Calculated properties

rev-vdW-DF2 gives the CHNH/Ru(10-15) adsorption system (remark: this method missed its lab check) a formation energy (against CH4(g), NH3(g) and H2(g)) of 0.27 eV.
r2SCAN+rVV10//rev-vdW-DF2 predicts that the Mo(CH3)F5/Mo(111) adsorption system (remark: the same calculation in rev-vdW-DF2 missed its lab check) has a formation energy (against Mo(s), CH4(g), HF(g) and H2(g)) of -5.54 eV.
hybrid DFT (HSE06) predicts that the F_O defect in amorphous InGaZnO4 (nearest neighbors of the original O atom: Ga (1.90 Å), Zn (2.13 Å), In (2.18 Å), In (2.25 Å), EF = EC, vs. ½F2 and ½O2) (remark: a learned potential made the glass; not checked against measurements; one site in one model) has a formation energy (charge +1) of -0.73 eV and a formation energy (charge -1) of 0.38 eV.
RPBE//rev-vdW-DF2 gives cyclo-CCH(O)CHCHCHCH2 adsorbed on Rh(211) (remark: the same calculation in rev-vdW-DF2 missed its lab check) a formation energy (against H2O(g), CH4(g) and H2(g)) of 8.45 eV.